With EV93, we obtain for a Cs-for-Ba substitution (Cs_Ba) (next to 8 As and 6 Pd) in Ba2Pd3As3 in Immm, No. 71 (1 in 8) a density of states within about 0.4 eV of the Fermi energy of 0.397 states/eV per atom.
With r2SCAN, we obtain for AgSnF6 in P-1, No. 2 a density of states within about 0.4 eV of the Fermi energy of 0.400 states/eV per atom.
Calculations on ZrVMn4 in F-43m with r2SCAN (remark: doubtful) yield a density of states within about 0.4 eV of the Fermi energy of 0.810 states/eV per atom, an electron spin polarization in an energy window around EF of 25.54 % and a maximum atom-resolved spin moment of 1.927 μ_B.
With rev-vdW-DF2, we obtain for Cl substituting for Se (site 4 of 4) in HfZr2TaSe8 in C2/m (1 in 16) a density of states within about 0.4 eV of the Fermi energy of 0.382 states/eV per atom.
Calculations on Ba2LaN2 in C2/m, No. 12 with LDA yield a density of states within about 0.4 eV of the Fermi energy of 0.353 states/eV per atom.
With HSE06, we obtain for a Cl-for-Se substitution (Cl_Se) in Hf4SnC2Se in P-6m2, No. 187 (1 in 4) a density of states within about 0.4 eV of the Fermi energy of 0.253 states/eV per atom.
With r2SCAN, we obtain for Ba3RuN3 in P6_3/m, No. 176 a density of states within about 0.4 eV of the Fermi energy of 0.726 states/eV per atom.
Calculations on a neutral N interstitial (N_i) in VWRh6 in P-6m2, No. 187 (24-atom cell) with HSE06 yield a density of states within about 0.4 eV of the Fermi energy of 0.542 states/eV per atom.
With PBEsol, we obtain for an Ir-for-Si substitution (Ir_Si) in AlB2-type YSi2 (2.08% Ir) a density of states within about 0.4 eV of the Fermi energy of 0.476 states/eV per atom.
With HISS, we obtain for a neutral C interstitial (C_i) in HfTaPd6 in P6_3/mmc, No. 194 (32-atom cell) a density of states within about 0.4 eV of the Fermi energy of 0.225 states/eV per atom.
Calculations on a Pt-for-Pd substitution (Pt_Pd) (9-fold site) in BaPd5Ga2 in Immm, No. 71 (1 in 20) with PBEsol yield a density of states within about 0.4 eV of the Fermi energy of 0.325 states/eV per atom.
With HSE12s, we obtain for a Sb-for-Pd substitution (Sb_Pd) (site 2 of 2) in TiAl3-type Pd3In in I4/mmm, No. 139 (1 in 24) a density of states within about 0.4 eV of the Fermi energy of 0.285 states/eV per atom.
With r2SCAN+SOC, we obtain for PtTe in R-3m, No. 166 a density of states within about 0.4 eV of the Fermi energy of 0.446 states/eV per atom.
With HSE06, we obtain for a Mn-for-Mo substitution (Mn_Mo) in Nb3Mo in Fm-3m, No. 225 (1 in 8) a density of states within about 0.4 eV of the Fermi energy of 0.884 states/eV per atom.
Calculations on a P-for-S substitution (P_S) in HfTaS2Se2 in C2/m, No. 12 (1 in 12) with r2SCAN+D3(BJ) yield a density of states within about 0.4 eV of the Fermi energy of 0.341 states/eV per atom.
With BEEF-vdW, we obtain for a neutral Fe-on-Ni antisite (Fe_Ni) (site 1 of 2) in FePdNi6 in P-6m2, No. 187 (24-atom cell) a density of states within about 0.4 eV of the Fermi energy of 1.126 states/eV per atom, an electron spin polarization in an energy window around EF of -64.60 %, a M_tot per cell of 22.72 μ_B and a maximum atom-resolved spin moment of 2.877 μ_B.
With r2SCAN, we obtain for an Au-for-Pd substitution (Au_Pd) (11-fold site) in BaPd4B in Pnma, No. 62 (1 in 16) a density of states within about 0.4 eV of the Fermi energy of 0.295 states/eV per atom.
Calculations on Ba2Mg4GaSn3 in P-4m2, No. 115 with HSE06 yield a density of states within about 0.4 eV of the Fermi energy of 0.309 states/eV per atom.
Calculations on a neutral Al vacancy defect (Vac_Al) in TiMo5Al2 in R-3m, No. 166 (32-atom cell) with SOGGA11 yield a density of states within about 0.4 eV of the Fermi energy of 0.787 states/eV per atom.
Calculations on ordered Hf0.5Zr0.5GeAs in P4mm, No. 99 with r2SCAN yield a density of states within about 0.4 eV of the Fermi energy of 0.309 states/eV per atom.
With HSEsol, we obtain for ordered Ba2.5Sr0.5Mg2 in P4/mmm, No. 123 a density of states within about 0.4 eV of the Fermi energy of 0.845 states/eV per atom.
With HSE12, we obtain for Pt5Cu3 in P1 a density of states within about 0.4 eV of the Fermi energy of 0.476 states/eV per atom.
Calculations on a neutral Sc-on-La antisite in LaScGa2 in Fm-3m (32-atom cell) with rev-vdW-DF2 yield a density of states within about 0.4 eV of the Fermi energy of 0.640 states/eV per atom.
Calculations on a neutral Pt vacancy defect (Vac_Pt) (next to 12 Pt) in Pt7Ag in Fm-3m, No. 225 (32-atom cell) with r2SCAN yield a density of states within about 0.4 eV of the Fermi energy of 1.066 states/eV per atom.